Computed values

Within r2SCANh, iron thiogermanate (Fe2GeS4) in I-4 is found to have a calculated band gap of 1.74 eV. In the lab, Fe2GeS4 (Pnma) shows a band gap of 1.36 eV (direct).
Ca2TeBr2 in P-3m1 was studied in HSE06+D3, where its calculated band gap equals 3.33 eV.